DFT results

crystal  case  method  remark  ¹⁷O quadrupole coupling constant (C_Q) [MHz]
amorphous form of InGaZnO4  O atom (bonded to 1 In, 1 Ga and 1 Zn; 2.48 Å from the defect) at interstitial H (charge +1; as a hydroxyl; nearest metals Zn at 2.2 Å, Zn at 2.4 Å, Zn at 2.7 Å, In at 2.7 Å and In at 2.9 Å)  LAK on r²SCAN geometries  such values missed their lab check; a learned potential made the glass  4.38